compound & space group & case & method & cell length a [angstrom] & unit-cell parameter c [angstrom] & ⟨d⟩ from the doped site to its 2 NNs [angstrom] & relative change in volume per atom [%] \\
\hline
Ca2CuN2 & I4/mmm, No. 139 & point defect Ag(Cu), 1 in 9 & DFT-r2SCAN & 3.529 & 12.39 & 2.019 & 0.745 \\